r2SCAN run on Hf₅Ru₄Cu [P4/mmm, #123] finished: average QTAIM charge of Hf = 1.54 e, average QTAIM charge of Ru = -1.62 e, average QTAIM charge of Cu = -1.22 e